Formula	System	Theory	Remark	Result
homogeneous gas reaction MoO$_{2}$I$_{2}$ + SiH$_{3}$ → MoO$_{2}$I + SiH$_{3}$I (abstraction route)	-	collision-limit rate theory on r²SCAN-D4//ωB97X-D3(BJ)	not checked against measurements; no saddle was found, and the real rate may be far lower	log10 of an upper bound on the high-pressure-limit rate coefficient in cm³ molecule⁻¹ s⁻¹ at 100 °C -9.4; log10 of an upper bound on the high-pressure-limit rate coefficient in cm³ molecule⁻¹ s⁻¹ at 200 °C -9.4; log10 of an upper bound on the high-pressure-limit rate coefficient in cm³ molecule⁻¹ s⁻¹ at 300 °C -9.3; log10 of an upper bound on the high-pressure-limit rate coefficient in cm³ molecule⁻¹ s⁻¹ at 400 °C -9.3
MoO$_{2}$Br$_{2}$ + SiCl$_{4}$ → MoO$_{2}$BrCl + SiBrCl$_{3}$ ligand-exchange transition state in the gas phase	along the singlet reaction coordinate	ωB97X-D3(BJ)	-	incipient Si–Br bond distance 2.46 Å; Mayer bond order (MBO) of the Si–Br bond being formed 0.69
elementary step Cu(C$_{2}$H$_{5}$)* + * → Cu(C$_{2}$H$_{4}$)* + H* on Cu(111)	-	harmonic transition-state theory on rev-vdW-DF2	this method missed its lab check on barriers; the barrier may be too low, as DFT didn't follow the whole path	log₁₀ of the forward rate constant k$_{f}$ (s⁻¹) at 200 °C 5.1; log₁₀ of the forward rate constant k$_{f}$ (s⁻¹) at 300 °C 6.4; log₁₀ of the forward rate constant k$_{f}$ (s⁻¹) at 400 °C 7.3; log10 of the reverse rate constant in s⁻¹ at 300 °C, per site at unit coverages 4.4
gaseous MoCpCl(CO)	name: carbonylchloro(cyclopentadienyl)molybdenum	r²SCAN-D4//ωB97X-D3(BJ)	the singlet is spin-contaminated, so the true gap is probably about twice this	singlet–triplet electronic energy gap (E$_{S}$ − E$_{T}$) 0.22 eV